DFT results

NiSi2 [#225], Ge on the Si site by r2SCAN meta-GGA (remark: not checked against measurements) → solution energy of Ge relative to bulk Ge and bulk Si 0.54 eV
amorphous InGaZnO4 (a-InGaZnO4), In atom (bonded to 6 O; 3.73 Å from the defect) at an O vacancy with one H 2.7 Å away (charge -1; as H on metal; the missing O was bonded to 1 In and 2 Zn; the metals nearest to the vacant site are Zn at 1.2 Å, Zn at 1.8 Å, In at 2.3 Å, Ga at 2.9 Å and Ga at 2.9 Å) by HSE06 on r²SCAN geometries (remark: such values missed their lab check, which had only other elements; a learned potential made the glass; metals trap two of the electrons, and in HSE06 such forms are almost never as stable as charge +1; the sign means little, as η is near 1) → C_Q(¹¹⁵In) -312 MHz
hydroxylated β-Ga2O3(010), with 5.8 terminal OH and 5.8 bridging OH per nm², reaction O-H* + Zr(NMe2)4 → O-Zr(NMe2)3* + HNMe2 (first ligand exchange), 1.37 nm² cell by RPBE//r²SCAN+rVV10 (remark: not checked against measurements; a surface atom is also pulled from its site; other bonds change too) → E(separated products) − E(separated reactants) -0.09 eV, E_des (product) -0.19 eV
Pd2Si [#189], Ti on the Pd site, the lowest of the inequivalent sites, rich limits set by the pure elements or spontaneous vacancies, ignoring other compounds by r2SCAN meta-GGA (remark: not checked against measurements) → Ti impurity formation energy in the Pd-rich limit, referenced to bulk Ti 0.07 eV, Ti impurity formation energy in the Si-rich limit, referenced to bulk Ti -0.97 eV
ordered Hf0.5Zr0.5O2 [#7], Mn on the Hf site, polar orthorhombic phase, Hf and Zr in alternate (001) planes, charge -1, spin 2, about C1 symmetry, nucleus: Mn with 6 O at 1.93 to 2.44 Å, part of the defect and with the most spin by PBEsol on HSE06 geometries → spin density integrated over the atom's Voronoi cell 3.688 electrons
silicon-rich hydrogenated amorphous silicon nitride (SiN:H) with 13% H (modelled as Si52N56H16), one H2 molecule, at one cell's lowest site, centred 2.24 Å from the nearest atom of the undisturbed glass, closest contact H to H 2.16 Å by r²SCAN+rVV10 (remark: not checked against measurements; the glass is a bond-switching model) → energy of solution from the gas phase (negative if energetically favourable) -0.11 eV, ZPE correction to the solution energy 0.07 eV
HfO2 [Pca21], Si on Hf's site next to Zr on Hf's site, charge +1, spin 1/2, about C1 symmetry, nucleus: Hf with 7 O at 2.10 to 2.24 Å, 3.62 Å from the atom with the most spin by HSE06 hybrid DFT (remark: the electron may be partly the host's own; the isotropic part lacks core polarization) → smallest-magnitude principal value of the ¹⁷⁷Hf hyperfine tensor -7.52 MHz, intermediate-magnitude principal value of the ¹⁷⁷Hf hyperfine tensor -8.04 MHz, ¹⁷⁷Hf HFC principal value Aii (greatest in magnitude) -8.41 MHz
solid Y(C9H15O2)3(bipy) (C9H15O2 has SMILES CC(C)C(=O)C=C([O-])C(C)C), molecular crystal, space group P-1, 4 formula units per primitive cell, hypothetical packing copied from the Er analogue by rev-vdW-DF2 → ρ 1.261 g/cm3
Ti(CH2)Cl3 + H2 abstraction channel of the gas-phase H + Ti(CH3)Cl3 reaction by r²SCAN-D4//ωB97X-D3(BJ) (remark: the same calculation in ωB97M-V missed its lab check on activation energies) → Δ‡H at 298 K (doublet PES, referenced to separated reactants) -1.6 kJ/mol
Si2W [#139], vacancy-assisted vanadium migration, on W's site, paired with a vacancy of W by PBEsol on r²SCAN geometries (remark: the same calculation in r2SCAN missed its lab check; may not be converged with the cell's size; an upper bound) → Ea for diffusion at constant cv 6.85 eV
Mg at the coincidence boundary between Mo (110) and 3C-SiC (111) terminated by Si, one solute atom per 0.84 nm², matched at 6:5 surface cells, rotated by 19.5°, SiC strained by 2.3% and 0.2% by RPBE (remark: the same calculation in r2SCAN missed its lab check; an idealized interface, with no sites tried inside the SiC; includes a transfer of charge that parted faces wouldn't have) → Rice-Wang ΔW_sep per solute, solute retained on the cleaved SiC surface (< 0 embrittling) -1.39 eV
CoSi2, open step along [11-2] on the (111) surface, fluorite structure, unreconstructed, one layer high by r²SCAN+rVV10 on rescaled PBEsol geometries (remark: not checked against measurements; not resolved from the numerical error) → step-step repulsion strength A (energy per length A/w² at step spacing w) 485 meV Å